r2SCAN+rVV10 predicts that NiRh4Bi5 in P-6m2, No. 187 has a density of 12.34 g/cm³, an energy above competing phases of 30 meV/atom, a cohesive energy of 4.25 eV/atom and a states at Fermi level of 0.55 per eV per atom.
r²SCAN gives ScAl2N3 in I4cm, No. 108 a density of 3.43 g/cm³, an energy above competing phases of 163 meV/atom and a cohesive energy of 5.91 eV/atom.